Computed values

formula  symmetry  method  result  experiment
HfSn2  Cmcm  r2SCAN  density of states at the Fermi energy including spin-orbit interaction 0.31 per eV per atom  -
Mg6MnSe8  Fm-3m  r2SCAN  ΔEf -1.3 eV per atom  -
simple hexagonal tin  -  r2SCAN  compression modulus 54 GPa  Sn (I41/amd): bulk modulus 58.2 GPa (cast)
SrSnS2  P2_1/c  r2SCAN+rVV10  46 component of the elastic stiffness tensor in Voigt notation -1.5 GPa  -
Sr2Ir3AgGe4  P-4m2  r2SCAN  partial DOS of Sr 4d states at EF per eV and Sr atom 0.50; partial DOS of Ir 5d states at EF per eV and Ir atom 0.69; partial DOS of Ag 4d states at EF per eV and Ag atom 0.098; partial DOS of Ge 4s states at EF per eV and Ge atom 0.045; partial DOS of Ge 4p states at EF per eV and Ge atom 0.48  -
Sc2TaCo5B2  P4/mbm  r2SCAN  N(EF) 0.30 per eV per atom  -
AuInO2  R-3m  r2SCAN  bulk-to-shear modulus ratio 3.91; longitudinal speed of sound 4.41 km/s; transverse wave speed cT 1.93 km/s; Debye-averaged speed of sound 2.17 km/s; characteristic Debye temperature Θ 264 K; minimal lattice thermal conductivity (k_min) 0.76 W/(m K)  -
Ba3Hg2P4  C2/m  r2SCAN+rVV10  nearest-neighbour spacing d(P–P) 2.22 Å; NN Hg–P separation 2.64 Å; NN Ba–P separation 3.22 Å  -
Ru3Rh  Pmmn  r2SCAN  partial DOS of Ru 4d states at EF per eV and Ru atom 0.90; partial DOS of Rh 4d states at EF per eV and Rh atom 0.64  -
Sr2ZrO4  Pbam  r2SCAN shifted to the HSE06 gap  long-wavelength refractive index 1.91; high-frequency relative permittivity 3.65; n(589 nm) 1.94; long-wavelength Δn 0.048; Δn at 589 nm 0.053; Vd 41  -
C32H16Cl2N8Sn  P-1  r2SCAN+rVV10  mh* (15° from b) 1.2 m0; hole effective mass at 18° from [10−1] 3.3 m0; hole effective mass at 16° from [1−11] 7.5 m0  -
LaYCuZn  F-43m  r2SCAN  average volume per atom 24 Å^3/atom  -